First-principles data

Nb5Mo3 (P4/mmm) by DFT-r2SCAN → bulk resistivity at room temperature 7.5 μΩ·cm
Mo2Ti3Nb4 (P-3m1), fixed Nb4W3Mo2 cell by DFT-PBEsol (remark: doubtful) → bulk resistivity at room temperature 56.6 μΩ·cm
AgGaY2 (Fm-3m) by DFT-r2SCAN → bulk resistivity at room temperature 42.0 μΩ·cm
Cu3Ni2Ba (P6/mmm) by DFT-PBEsol → bulk resistivity at room temperature 18.6 μΩ·cm
IrLaAsO (P4/nmm) by DFT-r2SCAN → bulk resistivity at room temperature 61.2 μΩ·cm
ScLaSbTe (R3m), fixed LaYSbTe cell by DFT-r2SCAN → bulk resistivity at room temperature 32.2 μΩ·cm
AuPtZn2Ba (I4mm) by DFT-PBEsol → bulk resistivity at room temperature 19.6 μΩ·cm
Sr2MgAg (R3m) by DFT-PBEsol → bulk resistivity at room temperature 20.2 μΩ·cm
MoGeSi (Cmmm) by DFT-PBEsol → bulk resistivity at room temperature 19.4 μΩ·cm
GaZnZrCa (F-43m) by DFT-PBEsol → bulk resistivity at room temperature 61.1 μΩ·cm
MoB4 (P63/mmc) by DFT-r2SCAN → bulk resistivity at room temperature 9.3 μΩ·cm
Ir2RuW (I4/mmm) by DFT-PBEsol → bulk resistivity at room temperature 15.5 μΩ·cm
W2TaHf2N5 (P3m1), fixed Ti2TaW2N5 cell by DFT-r2SCAN → bulk resistivity at room temperature 33.8 μΩ·cm
ZnCuPdCa (R3m) by DFT-r2SCAN → bulk resistivity at room temperature 9.5 μΩ·cm
ordered Ba0.5Sr0.5Zn2 (P6/mmm) by DFT-r2SCAN → bulk resistivity at room temperature 39.1 μΩ·cm
Zr2NbTiSi4 (Pm) by DFT-PBEsol → bulk resistivity at room temperature 32.4 μΩ·cm
Ti3HfC2N2 (Pmmm) by DFT-PBEsol → bulk resistivity at room temperature 19.5 μΩ·cm
Nb2ZnB6 (P6/mmm) by DFT-PBEsol → bulk resistivity at room temperature 15.5 μΩ·cm
NiPdBaSi (R3m) by DFT-r2SCAN → bulk resistivity at room temperature 18.8 μΩ·cm
Nb2PtPd (I4/mmm) by DFT-r2SCAN → bulk resistivity at room temperature 12.3 μΩ·cm
MoNbTiN3 (Cm) by DFT-PBEsol (remark: doubtful) → bulk resistivity at room temperature 38.3 μΩ·cm
Mo2TiTa (Cmmm) by DFT-r2SCAN → bulk resistivity at room temperature 20.4 μΩ·cm
PdTiP (P-62m), fixed ScPdP cell by DFT-r2SCAN (remark: doubtful) → bulk resistivity at room temperature 319.2 μΩ·cm
GaNiHf (I4mm) by DFT-PBEsol → bulk resistivity at room temperature 45.7 μΩ·cm